| Crystal | Case | Functional | Result |
|---|---|---|---|
| intermediate in the aqueous cleavage of the Si-O bond of Si(CH2NH2)(OH)2-OSiH3 (a cluster model of a low-k film or a silane's monolayer) by F⁻ | 3 further explicit waters, etchant at 1 mol/L, associative path; at this point: adduct | B3LYP-D4/C-PCM | Si-O distance (bond to the leaving group) 1.767 Å; Si-F distance (new bond) 1.787 Å; angle between the new bond and the bond to the leaving group 177 degrees |
| transition state for Si(OCH$_{3}$)$_{3}$(CH$_{2}$CH$_{2}$CH$_{3}$) + Si(OH)$_{2}$(OSiH$_{3}$)$_{2}$ → Si(OCH$_{3}$)$_{2}$(CH$_{2}$CH$_{2}$CH$_{3}$)(OSi(OH)(OSiH$_{3}$)$_{2}$) + CH$_{3}$OH in the gas phase | singlet path; second reactant: a molecular model of a geminal silanol; surface modeled: silica | ωB97X-D3(BJ) | Si-O distance (breaking bond) 1.82 Å; Si-O Mayer bond order (breaking bond) 0.80; H-O distance (breaking bond) 1.26 Å; H-O Mayer bond order (breaking bond) 0.35; Si-O distance (forming bond) 1.95 Å; Si-O Mayer bond order (forming bond) 0.67 |
| TS1 for aqueous HF-assisted Si–O hydrolysis of the SiO$_{2}$ model cluster Si(OSiH$_{3}$)$_{2}$F-OSiH$_{3}$ | 3 further explicit waters, etchant at 1 mol/L, associative path; at this point: Si-O forms | B3LYP-D4/C-PCM | Si-O distance (bond to the leaving group) 1.640 Å; magnitude of the imaginary frequency 110 cm-1; Si-O distance (forming bond) 2.281 Å; angle between the forming bond and the bond to the leaving group 83 degrees |
| transition state in the aqueous cleavage of the Si-O bond of Si(CH3)3-OSi(OH)3 (a cluster model of a silylated oxide or low-k film) by HF with H3PO4 | 3 further explicit waters, etchant at 1 mol/L, its parts already together, direct path with no adduct; at this point: Si-F forms, Si-O breaks and 2 H transfers | B3LYP-D4/C-PCM | Si-O distance (bond to the leaving group) 2.040 Å; magnitude of the imaginary frequency 379 cm-1; Si-F distance (forming bond) 1.853 Å; angle between the forming bond and the bond to the leaving group 174 degrees |
| the second transition state in the aqueous cleavage of the Si-O bond of Si(OSiH3)F2-OSiH3 (a cluster model of SiO2) by OH⁻ with N(CH3)4⁺ | 3 further explicit waters, etchant at 1 mol/L, its parts already together, associative path; at this point: Si-O breaks | B3LYP-D4/C-PCM | Si-O distance (bond to the leaving group) 2.554 Å; magnitude of the imaginary frequency 81 cm-1 |
| first transition state in the aqueous cleavage of the Si-O bond of SiH-O at a corner of the cage Si4O6, whose other corners bear H (a cluster model of hydrogen silsesquioxane) by HF | 3 further explicit waters, etchant at 1 mol/L, associative path; at this point: Si-F forms and H transfer | B3LYP-D4/C-PCM | Si-O distance (bond to the leaving group) 1.676 Å; magnitude of the imaginary frequency 179 cm-1; Si-F distance (forming bond) 2.340 Å; angle between the forming bond and the bond to the leaving group 83 degrees |
| third intermediate in the aqueous cleavage of the Si-O bond of Si(OH)3-OTi(OH)3 (a cluster model of a silicate of Ti) by HF with H3O⁺ | 3 further explicit waters, etchant at 1 mol/L, its parts already together, associative path; at this point: adduct | B3LYP-D4/C-PCM | Si-O distance (bond to the leaving group) 1.696 Å; Si-F distance (new bond) 1.712 Å; angle between the new bond and the bond to the leaving group 93 degrees |
| intermediate in the aqueous cleavage of the Si-O bond of Si(OH)3-OSiH3 (a cluster model of SiO2) by water (helped by F⁻) | 3 further explicit waters, etchant at 1 mol/L, associative path; at this point: adduct | B3LYP-D4/C-PCM | Si-O distance (bond to the leaving group) 1.767 Å |